HSE06@PBE gives the (110) surface of Ag1 P1 S3 (C2/m) (film thickness 11.3 Å) a theoretical smallest direct gap of 2.801 eV.